Simulation summary

formula & system & functional & remark & result \\
\hline
SiMe2(NMe2)2 adsorbed on Si0.5Ge0.5(100), with OH on each dimer's Si and H on its Ge, on alternate sides of the row & intact molecule, surface coverage 0.82 nm^-2 & r2SCAN+rVV10 & one random arrangement of the alloy & minimum H-bond length, surface O-H···N (H···acceptor distance) 1.62 Å; largest Si-N bond length change, adsorbed minus free molecule 0.048 Å; largest C-N bond length change, adsorbed minus free molecule 0.019 Å \\
anatase TiO2(001) hydroxylated to 4.7 terminal OH per nm² & etch step *Ti + *OH + HF(g) + H2O(g) → *Ti-F + H2O(g) + H2O(g) (HF turning OH into H2O, with H2O as the proton's relay), surface unit cell of 1.28 nm² & r2SCAN+rVV10 & not checked against measurements; other bonds change too & energy of reaction between the separated reactants and the separated products -0.42 eV; final-state energy before desorption, relative to the separated reactants -1.53 eV; E_des of both gaseous products 1.11 eV \\
elementary step H2O* → OH* + H* on O-covered Mo(110) with 10.7 preadsorbed O atoms per nm² & 1.12 nm² surface supercell & harmonic transition-state theory on RPBE//rev-vdW-DF2 & the layer has a lower arrangement that the search missed; counts from the reactant's rearranged layer; any barrier to entering the layer is left out & decadic logarithm of the reactive sticking coefficient at 300 °C in the absence of blocking by the layer -8.5 \\
2×1-reconstructed (100) face of silicon with one hydrogen atom chemisorbed on every dimer atom & gain peak (mostly the Si-H stretch of SiH bonded to three Si) in the infrared difference spectrum (after less before, reacting groups only, field normal to the surface, 20 cm-1 line width) of the step Si-H* + Si(nPr)Cl3 → Si-Si(nPr)Cl2* + HCl, 1.2 nm² supercell & r2SCAN+rVV10 & the product may have lower forms & ω_harm 2180 1/cm \\
gaseous CH2C(O)OH & - & ωB97M-V//ωB97X-D3(BJ) & not checked against measurements & adiabatic electron affinity 1.75 eV \\
the reaction SiH3SiH2* → SiH3* + SiH2* on Ru(0001) & - & harmonic transition-state theory on r2SCAN+rVV10//rev-vdW-DF2 & the same calculation in rev-vdW-DF2 missed its lab check on barriers & common logarithm of the rate constant of the back reaction in s⁻¹ per site, at 300 °C and unit coverages 7.9 \\
HNEtMe adsorbed on bare Rh(111) & intact molecule, surface coverage 1.01 nm^-2 & r2SCAN+rVV10 & - & Q_Bader(adsorbate), net 0.16 e; change in surface work function due to the adsorbate -1.25 eV \\
gas-phase dissociative ionization e⁻ + Me2SO → CH3SO⁺ + CH3 + 2 e⁻ & parent molecule: dimethyl sulfoxide & r2SCAN-D4//ωB97X-D3(BJ) & not checked against measurements & 0 K thermochemical limit for the reaction 11.11 eV \\